CsCl-type CoAl, -1% uniaxial deformation along [001] by DFT (PBEsol) -> (ρλ)_c 17.96 10⁻¹⁶ Ω m², strain-induced change in total energy 0.911 meV per atom, uniaxial stress (tension positive) -2.595 GPa
YC2 (P6/mmm), lattice parameters set to YB2 values by DFT (PBEsol) -> (ρλ)_c 12.32 10⁻¹⁶ Ω m²
RhO2 (P42/mnm), at 6 GPa by r2SCAN meta-GGA -> (ρλ)_c 12.15 10⁻¹⁶ Ω m²
hcp La (P63/mmc), P = 8 GPa by r2SCAN meta-GGA -> (ρλ)_c 5.707 10⁻¹⁶ Ω m²
hcp Re (P63/mmc), +2.4% biaxial strain in the (0001) plane, other dimensions held by AM05 -> (ρλ)_c 4.647 10⁻¹⁶ Ω m², strain-induced change in total energy 45.59 meV per atom, mean in-plane stress σ_∥ (positive = tensile) 20.00 GPa
δ-Al3Ni2 (P-3m1), P = 6 GPa by r2SCAN meta-GGA -> (ρλ)_c 20.49 10⁻¹⁶ Ω m²
TaWMoAs3 (P3m1), lattice parameters set to TaWMoP3 values by r2SCAN meta-GGA -> (ρλ)_c 10.72 10⁻¹⁶ Ω m²
W3Ti2 (I4/mmm), lattice parameters set to W3Mo2 values by DFT (PBEsol) -> (ρλ)_c 11.57 10⁻¹⁶ Ω m²
Au5Sn (R32), +2.4% uniaxial strain along [0001] by r2SCAN meta-GGA -> (ρλ)_c 21.10 10⁻¹⁶ Ω m²
rutile RuO2 by r2SCAN meta-GGA -> (ρλ)_c 15.48 10⁻¹⁶ Ω m²
NiAs-type SnCu (P63/mmc) by r2SCAN meta-GGA -> (ρλ)_c 8.794 10⁻¹⁶ Ω m²
BaRu2P2 (I4/mmm) by DFT (PBEsol) -> (ρλ)_c 28.21 10⁻¹⁶ Ω m²
Ba (I4/mmm) by DFT (PBEsol) -> (ρλ)_c 22.98 10⁻¹⁶ Ω m², ΔE vs. BCC 0.28 meV per atom
YAl2Si2 (P-3m1) by r2SCAN meta-GGA -> (ρλ)_c 104.4 10⁻¹⁶ Ω m²
NaCdSi (P4/nmm) by r2SCAN meta-GGA -> (ρλ)_c 46.87 10⁻¹⁶ Ω m²
hexagonal close-packed Al by DFT (PBEsol) -> (ρλ)_c 4.424 10⁻¹⁶ Ω m²
L12 PdCu3 (Pm-3m), ε_biax = +0.8% in the (001) plane by DFT (PBEsol) -> (ρλ)_c 7.979 10⁻¹⁶ Ω m², strain-induced change in total energy 0.790 meV per atom, mean in-plane stress σ_∥ (positive = tensile) 1.258 GPa
β-MoB2 by r2SCAN meta-GGA -> (ρλ)_c 6.746 10⁻¹⁶ Ω m²
NiZn3 (P4/mmm), lattice parameters set to NiCu3 values by DFT (PBEsol) -> (ρλ)_c 6.122 10⁻¹⁶ Ω m²
Mo2N (P42/mnm), lattice parameters set to Ti2N values by DFT (PBEsol) -> (ρλ)_c 6.246 10⁻¹⁶ Ω m²
Hf2NbCN2 (P3m1), lattice parameters set to Hf2ZrCN2 values by r2SCAN meta-GGA -> (ρλ)_c 17.45 10⁻¹⁶ Ω m²
TiTaAl2 (P4/mmm) by r2SCAN meta-GGA -> (ρλ)_c 11.52 10⁻¹⁶ Ω m²
Pt2Al3 (P-3m1) by r2SCAN meta-GGA -> (ρλ)_c 28.12 10⁻¹⁶ Ω m²
L1₁-ordered PtCu, ε_biax = +3% in the (0001) plane, all other strains zero by DFT (PBEsol) -> (ρλ)_c 17.81 10⁻¹⁶ Ω m², strain-induced change in total energy 36.72 meV per atom, mean in-plane stress σ_∥ (positive = tensile) 13.50 GPa